Computed values

At the r2SCAN+rVV10 level, HfSnSe<sub>4</sub> (space group P2/c) shows a density of 6.47 g/cm3, a decomposition energy (negative if stable) of 54 meV atom⁻¹ and a cohesive energy (E<sub>coh</sub>) of 4.43 eV per atom. According to r2SCAN+rVV10, In<sub>2</sub>Te<sub>3</sub>S<sub>2</sub> (space group C2/m) has a density of 5.29 g/cm3, a decomposition energy (negative if stable) of 51 meV atom⁻¹ and a cohesive energy (E<sub>coh</sub>) of 3.13 eV per atom.